Computed values

GGA-PBE predicts that a neutral Si vacancy in willemite-II Si3N4 (I-43d) (28-atom cell, N-rich) has a ΔE$_f$ of 7.8 eV.
HSE06@PBE predicts that a freestanding sheet of trigonal InGaS$_2$ (P-3m1) (3L) has a theoretical direct gap E$_g$,dir of 2.213 eV.
r²SCAN predicts that a neutral V$_{B}$ center in orthorhombic BN (Fmm2) (periodic cell with 24 atoms) has a total magnetic moment per cell of 3 μB and a largest on-site spin moment of 0.619 μB.
GGA-PBE gives a neutral V$_{Ba}$ center in rock salt BaO (periodic cell with 32 atoms) a total magnetic moment per cell of 2 μB and a largest on-site spin moment of 0.147 μB.
HSE06@PBE gives a freestanding sheet of β-MgCl$_2$ (layer count 1) a theoretical band gap of 7.4 eV. Experiment gives bulk MgCl2 (R-3m) a band gap of 9.2 eV.
GGA-PBEsol gives Sc3AlN4 (C2/m) an average distance from Al to its 6 nearest neighbors of 2.153 angstrom.
GGA-PBEsol gives rhombohedral In$_4$AlN$_2$Sb$_3$(11-20) (R3m) (d$_{slab}$ = 8.3 Å) an IP of 4.5 eV.
GGA-PBEsol gives hexagonal CoCu(11-20) (P-6m2) (d$_{slab}$ = 3.7 Å) a net magnetization of 0.9 Bohr magnetons per atom.
MACE-MPA-0 (machine-learned potential) predicts that HfSiC2 (Cm) (remark: doubtful: it relaxed to a cell whose proportions differ from the given one's by over 8%) has a heat of formation of 0.0 eV/atom.
HSE06@PBE gives a neutral In-on-Al antisite (site 1 of 4) in InGaAl4N6 (P3m1) (36-atom cell) (remark: doubtful) a theoretical maximum gap around the Fermi energy of 2.667 eV.
HSE06@PBE gives a freestanding sheet of orthorhombic SnGeS$_2$ (Pmc2$_1$) (2L) a theoretical direct gap E$_g$,dir of 1.810 eV.
SevenNet-l3i5+D3(BJ) (machine-learned potential) gives Zr2N2ClBr (R3m) (remark: without LO-TO splitting) a top zone-centre optical mode of 642 cm-1.